First-principles data

* zircon-type ScPO4 in I4_1/amd: r2SCAN scandium phonon band centre 277 cm^-1, phosphorus phonon band centre 650 cm^-1, oxygen phonon band centre 527 cm^-1
* FeNbO4 in C2/m: r2SCAN+U iron phonon band centre 251 cm^-1, niobium phonon band centre 267 cm^-1, oxygen phonon band centre 431 cm^-1
* barium scandium oxide (Ba2Sc2O5) in Ima2: r2SCAN barium phonon band centre 109 cm^-1, scandium phonon band centre 290 cm^-1, oxygen phonon band centre 354 cm^-1
* FeB2O4 in P-1: r2SCAN+U iron phonon band centre 198 cm^-1, boron phonon band centre 834 cm^-1, oxygen phonon band centre 579 cm^-1
* strontium nickel plutonium oxide (SrNiPuO6) in C2/c: r2SCAN+U strontium phonon band centre 128 cm^-1, nickel phonon band centre 270 cm^-1, plutonium phonon band centre 167 cm^-1, oxygen phonon band centre 398 cm^-1
* magnesium manganese oxide (Mg2Mn3O8) in C2/m: r2SCAN+U magnesium phonon band centre 289 cm^-1, manganese phonon band centre 352 cm^-1, oxygen phonon band centre 488 cm^-1
* lithium manganese iron fluoride (LiMnFeF6) in P321: r2SCAN+U lithium phonon band centre 312 cm^-1, manganese phonon band centre 199 cm^-1, iron phonon band centre 278 cm^-1, fluorine phonon band centre 287 cm^-1
* RbP4N7 in Pnma: r2SCAN rubidium phonon band centre 96 cm^-1, phosphorus phonon band centre 582 cm^-1, nitrogen phonon band centre 662 cm^-1
* AgPO3 in P2_1/c: r2SCAN silver phonon band centre 76 cm^-1, phosphorus phonon band centre 622 cm^-1, oxygen phonon band centre 508 cm^-1
* barium titanium molybdenum oxide (Ba3Ti2MoO9) in C2/m: r2SCAN+U barium phonon band centre 118 cm^-1, titanium phonon band centre 281 cm^-1, molybdenum phonon band centre 242 cm^-1, oxygen phonon band centre 383 cm^-1
* Pb2CdO2Cl2 in C2/m: r2SCAN+rVV10 lead phonon band centre 83 cm^-1, cadmium phonon band centre 117 cm^-1, oxygen phonon band centre 376 cm^-1, chlorine phonon band centre 133 cm^-1
* Ba2VO(PO4)2 in C2/c: r2SCAN+U barium phonon band centre 93 cm^-1, vanadium phonon band centre 364 cm^-1, phosphorus phonon band centre 637 cm^-1, oxygen phonon band centre 484 cm^-1
* ThNCl in P4/nmm: r2SCAN thorium phonon band centre 124 cm^-1, nitrogen phonon band centre 480 cm^-1, chlorine phonon band centre 153 cm^-1
* Ba7Ir(BO3)6 in R-3: r2SCAN barium phonon band centre 100 cm^-1, iridium phonon band centre 183 cm^-1, boron phonon band centre 874 cm^-1, oxygen phonon band centre 454 cm^-1
* Er2(C2O4)(HPO3)2·4H2O in P-1: r2SCAN erbium phonon band centre 135 cm^-1, hydrogen phonon band centre 1633 cm^-1, carbon phonon band centre 988 cm^-1, phosphorus phonon band centre 590 cm^-1, oxygen phonon band centre 465 cm^-1
* V6Ni16Si7 G-phase: r2SCAN vanadium phonon band centre 174 cm^-1, nickel phonon band centre 222 cm^-1, silicon phonon band centre 344 cm^-1
* neighborite (NaMgF3): r2SCAN sodium phonon band centre 184 cm^-1, magnesium phonon band centre 364 cm^-1, fluorine phonon band centre 287 cm^-1
* SmBi2O4Br in P4/mmm: r2SCAN samarium phonon band centre 136 cm^-1, bismuth phonon band centre 112 cm^-1, oxygen phonon band centre 385 cm^-1, bromine phonon band centre 81 cm^-1
* BaMg2(AsO4)2 in R-3: r2SCAN barium phonon band centre 76 cm^-1, magnesium phonon band centre 339 cm^-1, arsenic phonon band centre 335 cm^-1, oxygen phonon band centre 467 cm^-1
* L21 Fe2TaAl: r2SCAN iron phonon band centre 265 cm^-1, tantalum phonon band centre 161 cm^-1, aluminum phonon band centre 340 cm^-1
* MgSeO4 in Cmcm: r2SCAN magnesium phonon band centre 297 cm^-1, selenium phonon band centre 348 cm^-1, oxygen phonon band centre 475 cm^-1
* AgCu2TaS4 in P-42m: r2SCAN silver phonon band centre 78 cm^-1, copper phonon band centre 131 cm^-1, tantalum phonon band centre 160 cm^-1, sulfur phonon band centre 272 cm^-1
* Ti4Cu2O in Fd-3m: r2SCAN titanium phonon band centre 235 cm^-1, copper phonon band centre 175 cm^-1, oxygen phonon band centre 426 cm^-1
* zinc molybdenum nitride (ZnMoN2) in P6_3mc: r2SCAN mean vibrational frequency 405 cm^-1, θ_D (from mean phonon frequency) 776 K, width of the largest phonon bandgap 121 cm^-1, E_ZPE 75.2 meV atom⁻¹, constant-volume specific heat (Cv, 298 K) 0.378 J g⁻¹ K⁻¹
* Ag2TiTeO6 in R3: r2SCAN silver phonon band centre 78 cm^-1, titanium phonon band centre 310 cm^-1, tellurium phonon band centre 239 cm^-1, oxygen phonon band centre 436 cm^-1
* C10H8O6Zn in C2/c: r2SCAN+rVV10 zinc phonon band centre 171 cm^-1, hydrogen phonon band centre 1669 cm^-1, carbon phonon band centre 876 cm^-1, oxygen phonon band centre 540 cm^-1
* δ′-SrSiO3: r2SCAN strontium phonon band centre 137 cm^-1, silicon phonon band centre 590 cm^-1, oxygen phonon band centre 479 cm^-1
* Ni3B7O13I in F-43c: r2SCAN+U nickel phonon band centre 190 cm^-1, boron phonon band centre 854 cm^-1, oxygen phonon band centre 618 cm^-1, iodine phonon band centre 79 cm^-1
* Y2Si3O3N4 in P-421m: r2SCAN yttrium phonon band centre 167 cm^-1, silicon phonon band centre 561 cm^-1, oxygen phonon band centre 487 cm^-1, nitrogen phonon band centre 614 cm^-1
* Li2ZnGeS4 in Pc: r2SCAN lithium phonon band centre 332 cm^-1, zinc phonon band centre 145 cm^-1, germanium phonon band centre 213 cm^-1, sulfur phonon band centre 249 cm^-1
* barium rhodium iridium oxide (BaRhIrO6) in P312: r2SCAN mean vibrational frequency 350 cm^-1, θ_D (from mean phonon frequency) 672 K, width of the largest phonon bandgap 58 cm^-1, E_ZPE 65.1 meV atom⁻¹, constant-volume specific heat (Cv, 298 K) 0.324 J g⁻¹ K⁻¹
* barium strontium zinc fluoride (BaSrZn2F8) in I-4: r2SCAN barium phonon band centre 111 cm^-1, strontium phonon band centre 142 cm^-1, zinc phonon band centre 184 cm^-1, fluorine phonon band centre 255 cm^-1